The (11-20) surface of PtNi2Si4 (space group R-3m) (5.5 Å film) was studied in SCAN+rVV10, where its work function Φ equals 5.07 eV. Pb substituting for In (site 1 of 3) in Ag3In2GaSe6 (space group C2) (1 in 4) was studied in PBEsol (remark: doubtful), where its net magnetic moment of the simulation cell (spin only) equals 0.336 Bohr magnetons and its maximum site-projected spin moment equals 0.042 Bohr magnetons. monoclinic SrCaSCl2 (space group P2/m) was studied in r2SCAN+D3(BJ), where its volume equals 27.5 Å³/atom. Within LDA, trigonal Rb2MgFeH6 (space group P-3m1) (remark: doubtful: it includes the strain energy of another functional's geometry) is found to have an enthalpy of formation of -0.39 eV per atom. orthorhombic Mg2SnO4 (space group Cmc2_1) was studied in HSE06+BSE, where its BSE refractive index at 589 nm equals 1.959. Within SevenNet-0 (machine-learned potential), a neutral Rh-on-Ru antisite (next to 5 Rh and 7 Ru) in Ru4Rh3 (space group P63/m) (28-atom cell, Ru-rich) is found to have a formation energy E_f of -0.16 eV. Within HSE06, neutral Li_Th in monoclinic Li2ThTl2S4 (space group C2/m) (relative to the pure elements, supercell of 36 atoms) (remark: doubtful: it includes the strain energy of another functional's geometry) is found to have a formation energy E_f of 8.37 eV. In experiments on Si0.5Ge0.5 (alloy, amorphous), the optical gap is 1.45 eV (film, hydrogenated a-Si,Ge:H, about 50 at.% Ge, glow discharge, Tauc plot). Within HSE06, Sb substituting for Si (next to 3 Ge and 1 Si) in SiGe (space group Amm2) (under +1.5% of biaxial strain in the (10-10) plane, 6.25% Sb) is found to have a calculated maximum gap around the Fermi energy of 0.724 eV and a calculated energy separation between the highest filled and lowest empty states of 0.000 eV. monoclinic Sc6IrRh3Cu2 (space group Cm) was studied in SOGGA (remark: doubtful: it includes the strain energy of another functional's geometry), where its mixing energy relative to Sc3Ir2Cu and Sc3Rh2Cu in the Cmmm structure equals -2.972 meV atom⁻¹. Within HISS, FeCo5Al6 (space group Cmmm) is found to have a D(E) averaged from about 0.4 eV below to about 0.4 eV above EF of 0.119 states/eV per atom. Within r2SCAN, the (101) tetragonal V8Mo surface (space group I4/mmm) (11.3 Å thick film) is found to have a D(E) averaged from about 0.2 eV below to about 0.2 eV above EF of 1.274 states/eV per atom. Within LDA, the (010) orthorhombic ordered Sr0.5Ca0.5Ga surface (space group Amm2) (8.2 Å thick film) (remark: doubtful: it includes the strain energy of another functional's geometry) is found to have a γ_surf of 0.90 J/m². Within r2SCAN, Cd substituting for Ga (site 3 of 3) in Ca2Zn3Ga4Si (space group C222) (1 in 12) is found to have a D(E) averaged from about 0.4 eV below to about 0.4 eV above EF of 0.241 states/eV per atom. tetragonal BaZnSe2 (space group P4_2/m) was studied in r2SCAN, where its calculated maximum gap around the Fermi energy equals 2.355 eV and its calculated energy separation between the highest filled and lowest empty states equals 2.355 eV. Within r2SCAN, the (010) surface of TaAu5 (space group Amm2) (8.4 Å film) (remark: doubtful: the cells may differ in a second way, such as a distortion that only some of them made, so their differences needn't come from the stated change) is found to have a work function Φ of 4.99 eV. triclinic ordered Hf0.5Ti0.5TaSe4 (space group P-1) was studied in PBEsol+DMFT, where its highest long-lived on-site d-electron moment in the paramagnetic (PM) phase equals 0.177 Bohr magnetons, its largest equal-time local magnetic moment of any d shell equals 1.517 Bohr magnetons and its QP mass enhancement equals 1.068. Within HSE06, hexagonal FrLuS2 (space group P6_3/mmc) is found to have a volume of 28.7 Å³/atom. The (100) surface of K2Sn3Te5 (space group C2/m) (13.6 Å film) was studied in HSE06, where its calculated electronic band gap equals 0.65 eV. Within HSE06, Fe substituting for Co in MgLa2CoC (space group P4/mmm) (1 in 6) is found to have an energy of substitution of 0.81 eV. Within r2SCAN, the (100) surface of BaPd4Ge4 (space group I4/m) (8.6 Å film) is found to have a work function Φ of 4.00 eV. rhombohedral V2CAs2 (space group R-3m) was studied in HSE12s, where its calculated electronic band gap equals 0.00 eV. Within HSE06, a neutral Zn vacancy (12-fold site) in LaPt4Zn6 (space group P-6m2) (33-atom cell, from the pure elements) (remark: doubtful: it includes the strain energy of another functional's geometry) is found to have a formation energy E_f of 1.70 eV. Within HSE06, orthorhombic TiV6Mo5 (space group Cmmm) is found to have a calculated electronic band gap of 0.00 eV. Within HISS, Cd5STe4 (space group Imm2) is found to have a calculated electronic band gap of 1.67 eV.